Simulation summary

gaseous CHCl2I⁺, doublet, cation of: dichloroiodomethane by ωB97X-D3(BJ) → largest Cl–C–H bond angle 113 degrees, narrowest Cl–C–I angle 92 degrees, largest Cl–C–I bond angle 115 degrees, H–C–I angle 108 degrees